bixbyite In2O3 (space group Ia-3), Ni on In's site, on the In site with 6 O neighbours at a mean 2.18 Å, net spin 0 μB at charge +1 and 1 μB at charge 0
functional: HSE06
charge-state transition level (+1/0) referenced to the VBM: 1.06 eV
donor ionization energy (+1/0): 1.55 eV